Simulation summary

1. quartz (silicon dioxide) in P3$_{2}$21, gallium-potassium pair (Ga$_{\mathrm{Si}}$–K$_{\mathrm{i}}$), charge 0, atom: O with 1 Si at 1.59 Å, 1 Ga at 1.85 Å and 1 K at 2.38 Å, 1.8 Å from the defect: r2SCAN meta-GGA O Bader charge q (ground state) -1.52 e, shift in the QTAIM atomic charge of O from its value in the defect-free crystal 0.11 e
2. amorphous indium gallium zinc oxide with an atomic ratio of In:Ga:Zn = 2:1:3, Ga atom (neighbours O at 1.82, 1.83, 1.87 and 1.88 Å; nearest metal Zn at 3.15 Å), defect-free, melt-quenched sample 7: HSE06 ΔSCF on r2SCAN geometries (remark: not checked against measurements; a learned potential made the glass) Ga 2p core-level binding energy shift relative to the Ga average in the defect-free film -0.06 eV
3. am-Al$_{2}$O$_{3}$ with a surface OH concentration of 7.2 per nm², C atom (bonded to 3 H and C) of intact adsorbed BuPO3H2, adsorbed at a surface density of 0.45 × 10¹⁴ per cm²: HSE06 ΔSCF on r2SCAN+rVV10 geometries (remark: not checked against measurements; one small patch, and a learned potential made the glass; the surface is metastable, as it has a lower form) core-level C 1s binding-energy shift (relative to C bonded to 3 H and C in gaseous BuPO3H2) -0.76 eV
4. clean (100)-oriented TiN surface, P atom (in C4H10O3P; bonded to 3 O and C) of reacted BuPO3H2 (split into C4H10O3P (on Ti) and H (on Ti)), adsorbed at a surface density of 0.56 × 10¹⁴ per cm²: r2SCAN on r2SCAN+rVV10 geometries (remark: other products may be lower) ground-state q$_{Bader}$(P) 3.50 e
5. the gas-phase protolysis Ti(N(CH3)2)4 + H2O2 → Ti(N(CH3)2)3(OOH) + HN(CH3)2: PW6B95-D3(BJ)//ωB97X-D3(BJ) (remark: the same calculation in ωB97M-V missed its lab check on activation energies; part of the path wasn't followed, so the barrier may be higher) enthalpy barrier at 298 K with respect to the free reactants on the singlet potential energy surface -21.4 kJ/mol
6. surface reaction CH$_{3}$CCH* → CH$_{2}$CCH* + H* over η2-CuAl(001) (Al/Cu termination, b < c < a setting): rev-vdW-DF2 (remark: the barrier may be too low, as DFT didn't follow the whole path) r(C···H) of the scissile bond in the transition structure 2.02 angstrom, absolute value of the transition-state imaginary frequency, frozen slab 235 cm^-1, transition-state net Bader charge of the adsorbate -1.93 e, zero-point vibrational energy correction to the forward reaction barrier -0.17 eV
7. amorphous indium gallium zinc oxide with an atomic ratio of In:Ga:Zn = 3:2:1, O atom (neighbours Ga at 1.89 Å (which has 4 O), Ga at 1.93 Å (3 O), Zn at 2.02 Å (5 O), In at 2.35 Å (5 O); 2.51 Å from the defect) at an O vacancy holding one H (charge +1; as H on metal; the missing O was bonded to 2 In, 1 Ga and 1 Zn; nearest metals Ga at 1.9 Å, Zn at 2.1 Å, In at 2.3 Å, In at 2.7 Å and In at 3.2 Å): r2SCAN ΔSCF (remark: not checked against measurements; a learned potential made the glass; without the cell's charged background, about 0.2 eV higher per unit of positive charge) O 1s core-level binding energy shift relative to the O average in the defect-free film 0.44 eV
8. hexagonal lanthana, carbon-on-lanthanum substitution (CLa), total magnetization (μB): 2 for q = +3, 1 for q = +2: HSE06 hybrid DFT (remark: the same atoms are lower as another defect; the host also self-traps holes; such energies were too low in their lab check) E$_{opt}$ (vertical), hole photoionization to the valence band from charge +3 1.68 eV
9. β-silicon carbide, platinum-on-silicon substitution (PtSi), total magnetization (μB): 0 for q = +2, 1 for q = +1: HISS (remark: the same atoms are lower as another defect; this method missed its lab check) (2+/+) defect level above the top of the valence band 0.86 eV, (2+/+) defect level below the bottom of the conduction band 1.90 eV
10. t-ZrO$_{2}$ (101) slab in vacuum (P42/nmc, 8 cation layers), each surface loses 4 O per 45 Å² cell and gains 2 F per O lost, hkl referred to a 3.6 × 3.6 × 5.2 Å cell: r2SCAN+rVV10 (remark: not checked against measurements; it may have no barrier to the lower form; only metastable) abs(E$_{vac}$(top face) − E$_{vac}$(bottom face)) 0.85 eV, shift in bulk-based ionization potential from the bare-slab value (averaged over both surfaces) 1.18 eV
11. the reaction CH3CH2OH* → CH3CH2O* + H* on Mo(110) precovered with 2.9 (CH3)3CN per nm², 1.75 nm² cell: harmonic transition-state theory on RPBE//rev-vdW-DF2 (remark: any barrier to entering the layer is left out) log10 of the reactive sticking probability at 300 °C, assuming no blocking by the layer -13.8
12. polar orthorhombic (Pca21) HfO$_{2}$ with Nd on 6.25% of the cation sites and compensating vacancies on 1.56% of the O sites, film orientation (001), -2% biaxial strain, single quasi-random Hf$_{30}$Nd$_{2}$O$_{63}$ supercell, lowest unconstrained path located for switching 32 formula units: DFT-LDA (remark: not checked against measurements) transition-state energy for polarization switching, relative to the initial polar state 30.6 meV per formula unit